First-principles data

r2SCAN meta-GGA run on xenotime yttrium phosphate finished: hole self-trapping energy = 0.53 eV, depth of the self-trapped hole's level = 1.71 eV
r²SCAN+rVV10 run on magnesium cadmium chloride (MgCd4Cl10) (R-3m, No. 166) finished: hole self-trapping energy = 0.67 eV, depth of the self-trapped hole's level = 2.31 eV, hole hopping barrier = 0.16 eV
r²SCAN+rVV10 run on potassium scandium fluoride (KSc2F7) (C2/m, No. 12) finished: hole self-trapping energy = 1.98 eV, depth of the self-trapped hole's level = 4.58 eV
r²SCAN+rVV10 run on alpha-alumina (R-3c, No. 167) finished: hole self-trapping energy = 0.78 eV, depth of the self-trapped hole's level = 2.28 eV
r2SCAN meta-GGA run on Na2TaNbO6 (R3) finished: hole self-trapping energy = 0.60 eV, depth of the self-trapped hole's level = 1.75 eV
r2SCAN meta-GGA run on strontium calcium oxide (SrCa4O5) (R-3m, No. 166) finished: hole self-trapping energy = 0.25 eV, depth of the self-trapped hole's level = 1.04 eV
r2SCAN meta-GGA run on barium bismuth tantalum oxide (Ba2BiTaO6) (R-3, No. 148) finished: hole self-trapping energy = 0.32 eV, depth of the self-trapped hole's level = 1.20 eV
r²SCAN+rVV10 run on rubidium thallium chloride (Rb3TlCl4) (Im-3m, No. 229) finished: hole self-trapping energy = 0.46 eV, depth of the self-trapped hole's level = 1.92 eV
r2SCAN meta-GGA run on Ruddlesden–Popper K2O7SrTa2 finished: hole self-trapping energy = 0.67 eV, depth of the self-trapped hole's level = 1.90 eV
r²SCAN+rVV10 run on SrCl2 (P-421m) finished: hole self-trapping energy = 1.17 eV, depth of the self-trapped hole's level = 2.88 eV
r2SCAN meta-GGA run on AuIO2Sr2 (R-3m, No. 166) finished: hole self-trapping energy = 0.54 eV, depth of the self-trapped hole's level = 1.31 eV
r2SCAN meta-GGA run on SrHF (P42/mmc) finished: hole self-trapping energy = 1.19 eV, depth of the self-trapped hole's level = 3.93 eV
r2SCAN meta-GGA run on GeO6Rb2Te (R3, No. 146) finished: hole self-trapping energy = 1.16 eV, depth of the self-trapped hole's level = 2.91 eV
r2SCAN meta-GGA run on BKO4Si (P63, No. 173) finished: hole self-trapping energy = 0.56 eV, depth of the self-trapped hole's level = 1.73 eV
r²SCAN+rVV10 run on F5TeTl (P21/m, No. 11) finished: hole self-trapping energy = 1.17 eV, depth of the self-trapped hole's level = 2.91 eV
r²SCAN+rVV10 run on magnesium zinc oxide (MgZnO2) (P4/mmm, No. 123) (remark: no self-trapped carrier was found) finished: hole self-trapping energy = 0.00 eV